The (010) facet of Ag2In2GeO6 (C2/m) (9.5 Å thick film) was studied in GGA-PBEsol, where its ionization energy equals 4.57 eV. Within HSE03, the (110) facet of Ti2WRh (P4/mmm) (6.6 Å thick film) (remark: doubtful: it includes the strain energy of another functional's geometry) is found to have a surface energy of 2.76 J/m2.